With HSE06, we obtain for CF-type Al2CaO4 (pressure: 16 GPa) a calculated E_g of 6.8 eV.
Calculations on Rb2CaMgSb2 [I4mm] with r²SCAN yield an effective mass of electrons of 0.20 m₀.
With PBEsol, we obtain for InCuAu2 [#123] (remark: without LO-TO splitting) a top zone-centre optical mode of 163 cm-1.
With MS-B86bl, we obtain for ZrSiS4 [#141] a calculated minimum direct band gap of 1.998 eV.
With LDA, we obtain for C8H7BrSe2 [P-1] a directionally averaged hole effective mass (harmonic mean) of 1.957 m₀.
Calculations on NiCuRb2Cl6 [#164] (biaxial ε_∥ = -1%, (0001) plane) with PBEsol (remark: doubtful: the average over energy may be far from the value at the Fermi level itself, and can even change the other way) yield a N(E) within ~0.2 eV of E_F of 0.717 states/eV per atom.
With r²SCAN, we obtain for Mg3Y4Ga [P4/mmm] a unit cell dimension a of 3.728 angstrom, a lattice parameter c of 15.11 angstrom, a ρ of 3.939 g cm⁻³, a mean distance to the closest neighbouring atom of 3.217 angstrom, a distance from magnesium to the closest atom in its first coordination shell of 3.259 angstrom and a longest Mg bond length in the first coordination shell of 3.882 angstrom.
With vdW-DF-C09, we obtain for Ni2IrV2Si4 [#156] (+1% [0001] uniaxial strain) a net spin moment of 0.2 μB/atom.
Calculations on Al2CuNi3 [#156] with WC yield a N(E) within ~0.2 eV of E_F of 0.716 states/eV per atom.
With SCAN+rVV10, we obtain for Cu2NiIr [#12] a N(E) within ~0.2 eV of E_F of 0.892 states/eV per atom and a mean Fermi velocity ⟨v_F⟩ of 3.016 10⁵ m/s.
Calculations on CuOF [Pna21] with r2SCAN+D3(BJ) yield a heat of formation of -0.9 eV per atom.
Calculations on Ta2Ru3 [C2/m] with PBEsol yield a heat of formation of -0.1 eV per atom.